* PrVO3 (space group Pnma): r²SCAN+U (remark: 4f moments left out) highest magnetic moment on any atom 1.48 μ_B, saturation magnetisation μ_0M_s 0.00 T, lowest energy among non-FM spin configurations, referenced to FM -19 meV per magnetic atom
* tetragonal RhBaSi (space group P4/nmm, #129): DFT (r2SCAN) (remark: the magnetic order is undecided) highest magnetic moment on any atom 0.05 μ_B, saturation magnetisation μ_0M_s 0.05 T, absolute spin polarisation at the Fermi level 49 %
* (01$\bar{1}$2) rhombohedral FeBi$_{2}$NaO$_{6}$ surface (space group R3, #146): r²SCAN+U+rVV10 (remark: may be polar) surface energy per unit area 0.94 J/m²
* chalcopyrite AGS (space group I$\bar{4}$2d, #122): HSE06+D3 magnetization M 0.00 Bohr magnetons per atom
* TaOsIrZn (space group F-43m): DFT (r2SCAN) theoretical bandgap energy 0.00 eV
* Ta2Ru3Te (space group I4/mmm): DFT (r2SCAN) atomic volume 19.9 Å3/atom
* (01$\bar{1}$1) trigonal Be$_{2}$MgN$_{2}$ surface (space group P$\bar{3}$m1, #164): DFT (r2SCAN) surface energy per unit area 1.22 J/m²
* (101) tetragonal Ru$_{2}$AcGe$_{2}$ surface (space group P4/nmm, #129): DFT (r2SCAN) surface energy per unit area 1.44 J/m²
* Pt2GeSi (space group P21/c), (100) surface, slab: large: the study of adsorption in BEEF-vdW (on RPBE's structures) BEEF-vdW ensemble uncertainty in the H adsorption energy 0.07 eV, BEEF-vdW ensemble standard deviation of the CO adsorption energy 0.14 eV, BEEF-vdW error estimate for the adsorption energy of H relative to that of CO 0.13 eV
* monoclinic Rb$_{3}$Bi$_{2}$P$_{3}$O$_{12}$ (space group C2/c, #15): DFT (r2SCAN) atomic volume 15.0 Å3/atom
* hexagonal TaSc$_{3}$C$_{2}$NBr (space group P6$_{3}$mc, #186): DFT (r2SCAN) atomic volume 13.9 Å3/atom
* orthorhombic In$_{4}$MgON$_{4}$ (space group Imm2, #44): r²SCAN+rVV10 shear modulus 50 GPa, E-modulus 133 GPa
* triclinic ordered Ba$_{1.5}$Sr$_{0.5}$C$_{3}$ (space group P1, #1), $\mathrm{N_{C}}$ defect: derived from HSE06, and from a hydrogen-like model (on r²SCAN+rVV10's band mass), and from the study of a defect (r²SCAN+rVV10, against HSE06's band edges) ionised-donor formation energy ΔE$_{f}$ at the CB minimum 0.29 eV
* tetragonal SnLa$_{2}$Sb$_{2}$Te$_{2}$Se (space group P4/nmm, #129): r²SCAN+rVV10 magnetization M 0.00 Bohr magnetons per atom
* In2Ti3O7 (space group P21/m): rev-vdW-DF2 E$_{form}$ -2.61 eV per atom
* (01$\bar{1}$2) ilmenite-type magnesium metastannate surface (space group R$\bar{3}$, #148): the study of adsorption in HSE06 (starting from r²SCAN's structures) HSE06-calculated hydrogen adsorption energy ΔE_H -0.75 eV